DFT results

Within rev-vdW-DF2, the reaction Si3H8* → SiH3SiH2SiH2* + H* on Mo/Si-terminated tetragonal MoSi2(110) (remark: not checked against measurements; an adsorbate has partly split; a bond is so stretched that an adsorbate may be little more than its pieces) is found to have a reaction energy (each species adsorbed separately) of -0.15 eV.